Simulation summary

## C (space group Fd-3m), O on C's site next to a vacancy of C, charge +1, spin 1/2, about Cs symmetry, nucleus: O with 3 C at 1.54 Å, part of the defect, 2.75 Å from the atom with the most spin
HSE06 results
remark: may be spin-contaminated
principal ¹⁷O hyperfine value (smallest in size): -1.09 MHz
principal ¹⁷O hyperfine value (middle in size): 1.84 MHz
principal ¹⁷O hyperfine value (largest in size): -4.32 MHz
core-polarization part of the isotropic ¹⁷O hyperfine coupling: 0.61 MHz

## HfZrO4 (space group Pc), C on O's site next to Ti on Hf's site, polar orthorhombic phase, Hf and Zr in alternate (001) planes, charge +1, spin 1/2, on the O site with 2 Hf and 1 Zr at a mean 2.11 Å, about C1 symmetry, nucleus: O with 1 Ti at 1.96 Å, 2 Zr at 2.14 to 2.28 Å and 1 Hf at 2.26 Å, 2.65 Å from the atom with the most spin
HSE06 results
remark: this charge is never the stable one
principal ¹⁷O hyperfine value (smallest in size): -7.21 MHz
principal ¹⁷O hyperfine value (middle in size): -7.35 MHz
principal ¹⁷O hyperfine value (largest in size): -19.4 MHz
core-polarization part of the isotropic ¹⁷O hyperfine coupling: 2.94 MHz

## ferroelectric orthorhombic HfO2, Y_Hf-H_i, charge -1, spin 1/2, about C1 symmetry, nucleus: O with 4 Hf at 2.12 to 2.25 Å and 1 H at 2.32 Å, 2.32 Å from the atom with the most spin
HSE06 results
remark: this charge is never the stable one; the electron may be partly the host's own
principal ¹⁷O hyperfine value (smallest in size): -12.0 MHz
principal ¹⁷O hyperfine value (middle in size): -12.0 MHz
principal ¹⁷O hyperfine value (largest in size): -33.7 MHz
core-polarization part of the isotropic ¹⁷O hyperfine coupling: 5.57 MHz

## monoclinic ZrO2, Ge_Zr-Ti_Zr, charge +1, spin 1/2, about C1 symmetry, nucleus: O with 1 Ge at 1.88 Å, 2 Zr at 2.26 to 2.77 Å and 1 Ti at 2.44 Å, 2.3 Å from the atom with the most spin
HSE06 results
remark: a lower, rearranged state exists
principal ¹⁷O hyperfine value (smallest in size): -10.7 MHz
principal ¹⁷O hyperfine value (middle in size): -12.1 MHz
principal ¹⁷O hyperfine value (largest in size): -130 MHz
core-polarization part of the isotropic ¹⁷O hyperfine coupling: 34.3 MHz